DFT results

crystal  case  theory  remark  result
B-doped wurtzite GaN with B on 12.5% of cation sites  cell and ions relaxed to zero stress, single Ga42B6N48 SQS cell  r²SCAN+rVV10  -  volume per cation site 21.03 Å³; c/a ratio 1.632; mean internal parameter u 0.3767
Pb-doped polar orthorhombic HfO2 (Pca2₁) with Pb on 6.25% of cation sites and charge-compensating vacancies on 3.12% of O sites  cell and ions relaxed to zero stress, single Hf30Pb2O62 SQS cell  r²SCAN+rVV10  -  volume per cation site 33.46 Å³; mean polar displacement of the anions from their fluorite sites 0.284 Å
Al0.83Sc0.17N in the NaCl (B1) structure containing 12.5% lutetium on the metal sites  cell and ions relaxed to zero stress, single Al34Sc8Lu6N48 SQS cell  r²SCAN+rVV10  -  volume per cation site 19.01 Å³
wurtzite ZnO with Ca on 4.17% of the cation sites  stress-free, one quasi-random Zn46Ca2O48 cell, uniform polarization reversal through the layered hexagonal structure  r²SCAN+rVV10  -  volume per cation site (at the transition state) 22.75 Å³; c/a ratio (at the transition state) 1.299; calculated band gap (at the transition state) 1.50 eV
monoclinic ZrO2, space group P21/c, with Ti substituted on 12.5% of the cation sublattice  Zr28Ti4O64 SQS supercell, one configuration, matched to the polar phase's (111) plane at +2% biaxial strain, own lowest-energy orientation  r²SCAN+rVV10  -  volume per cation site 33.30 Å³; mean in-plane stress (positive if tensile) -1.5 GPa
layered hexagonal (held flat) Zn0.67Mg0.33O with uncompensated vacancies on 2.08% of the O sites  cell and ions relaxed to zero stress, single Zn32Mg16O47 SQS cell  r²SCAN+rVV10  -  volume per cation site 22.08 Å³; c/a ratio 1.264
polar orthorhombic (Pca21) Hf0.5Zr0.5O2 with Gd on 6.25% of the cation sites and Ta on 6.25% of the cation sites  stress-free, one quasi-random Hf14Zr14Gd2Ta2O64 cell, uniform polarization reversal through the tetragonal structure  r²SCAN+rVV10  4f levels left out  volume per cation site (at the transition state) 33.92 Å³; calculated band gap (at the transition state) 4.32 eV
lanthanum-doped Hf0.5Zr0.5O2, antipolar orthorhombic phase (Pbca), 6.25% of cation sites doped, 1.56% of oxygen sites vacant as compensation  Hf15Zr15La2O63 SQS supercell, one configuration, matched to the polar phase's (111) plane at -1% biaxial strain, own lowest-energy orientation  r²SCAN+rVV10  -  volume per cation site 33.54 Å³; mean in-plane stress (positive if tensile) -3.9 GPa
polar orthorhombic (Pca21) Hf0.5Zr0.5O2 with Ti on 25% of the cation sites  stress-free, one quasi-random Hf12Zr12Ti8O64 cell, uniform polarization reversal with oxygen crossing the cation planes, through Pbcm  r²SCAN+rVV10  -  volume per cation site (at the transition state) 31.58 Å³; calculated band gap (at the transition state) 3.13 eV
wurtzite-type AlN with magnesium substituted on 4.17% and titanium on 4.17% of the cation sites  stress-free, single Al44Mg2Ti2N48 special quasirandom structure, lowest-barrier path found without constraints for polarization reversal in 48 formula units  r²SCAN+rVV10  -  volume per cation site (at the transition state) 21.45 Å³; c/a ratio (at the transition state) 1.608; calculated band gap (at the transition state) 3.04 eV
Sc-doped wurtzite GaN with Sc on 41.7% of cation sites  (0001) thin film under +2% biaxial strain, one quasirandom Ga28Sc20N48 supercell  r²SCAN+rVV10  -  volume per cation site 25.20 Å³; c/a ratio 1.481; mean internal parameter u 0.4028; mean in-plane stress (positive if tensile) 4.5 GPa
wurtzite-type AlN with magnesium substituted on 16.7% and zirconium on 16.7% of the cation sites  stress-free, single Al32Mg8Zr8N48 special quasirandom structure, lowest-barrier path found without constraints for polarization reversal in 48 formula units  r²SCAN+rVV10  -  volume per cation site (at the transition state) 23.17 Å³; c/a ratio (at the transition state) 1.542; calculated band gap (at the transition state) 2.19 eV
Al-doped polar orthorhombic Hf0.5Zr0.5O2 (Pca2₁) with Al on 6.25% of cation sites and charge-compensating vacancies on 1.56% of O sites  (111) thin film under 0% biaxial strain, one quasirandom Hf15Zr15Al2O63 supercell  r²SCAN+rVV10  -  volume per cation site 33.21 Å³; mean polar displacement of the anions from their fluorite sites 0.235 Å; mean in-plane stress (positive if tensile) -0.1 GPa
rock-salt AlN co-doped with 4.17 at.% Ca and 4.17 at.% Ti (cation basis)  cell and ions relaxed to zero stress, single Al44Ca2Ti2N48 SQS cell  r²SCAN+rVV10  -  volume per cation site 17.04 Å³
Sc-doped wurtzite AlN with Sc on 12.5% of cation sites  stress-free, single Al42Sc6N48 special quasirandom structure, lowest-barrier path found without constraints for polarization reversal in 48 formula units  r²SCAN+rVV10  -  volume per cation site (at the transition state) 22.00 Å³; c/a ratio (at the transition state) 1.596; calculated band gap (at the transition state) 4.07 eV
Si-doped layered hexagonal Al0.67Sc0.33N with charge-compensating cation vacancies (Si on 18.8%, vacancies on 6.25% of cation sites), layers held flat  cell and ions relaxed to zero stress, single Al20Sc16Si9N48 SQS cell  r²SCAN+rVV10  -  volume per cation site 21.42 Å³; c/a ratio 1.276